[GGA-PBE] hcp Tm (#194), -3% uniaxial strain along [11-20] (remark: doubtful): DOS near EF (about ±0.2 eV) = 11.01 states/eV per atom
[SevenNet-l3i5 (machine-learned potential)] Al2 Ga1 Ni9 (#123), +3% uniaxial strain along [100]: mean atomic volume = 11.4 A^3/atom
[MACE-MPA-0 (machine-learned potential)] Ga1 O7 Sc1 Si2 (#5): bulk modulus B0 = 152 GPa
[GGA-PBE] N2 O1 Ti2 (#9), -2.4% biaxial strain in the (001) plane (remark: doubtful): reciprocal of the direction-averaged inverse hole effective mass = 1.193 m₀
[PET-OMAD-S (machine-learned potential)] N6 Ti5 Zr1 (#12), +2.4% uniaxial strain along [010]: energy difference ΔE with respect to the unstrained lattice = 5.675 meV per atom, uniaxial stress (tension positive) = 7.705 GPa
[GGA-PBEsol] La1 Sb1 (#139), on the lattice of NdSb: DOS near EF (about ±0.4 eV) = 0.215 states/eV per atom
[GGA-PBE] Hf1 O6 Pb1 Sr2 (#225): heat of formation = -2.45 eV/atom
[LDA] Ag3 In3 Mg2 (#187), +1.2% biaxial strain in the (0001) plane: mean atomic volume = 19.2 A^3/atom
[GGA-PBEsol] Al1 Co1 (#221), on the lattice of HfCo (remark: doubtful): orientationally averaged unscreened plasma frequency = 3.456 eV, (ρλ)_avg over directions = 14.91 10⁻¹⁶ Ω m²
[GGA-PBE] Ag5 Hg1 (#156): calculated E_gap = 0.00 eV
[SevenNet-0 (machine-learned potential)] C1 Ta1 Zr2 (#194) (remark: without LO-TO splitting): highest Γ-point phonon frequency = 554 1/cm
[MACE-MPA-0 (machine-learned potential)] Ba2 Hf3 O9 Sr1 (#123): mean atomic volume = 14.6 A^3/atom